Task: estimate the rev-vdW-DF2 result for a heterobilayer of parallel GaSe-type AlSe stacked on SnS<sub>2</sub> in the AbC BccB configuration (stacking sequence read from the bottom up, capital letters denote anions, lattice-matched by strain) (remark: not checked against measurements; sensitive to the choice of valence shells).
Answer: energy relative to AbC AbbA stacking 3.11 meV per unit cell and interlayer distance between facing atomic planes 3.109 Å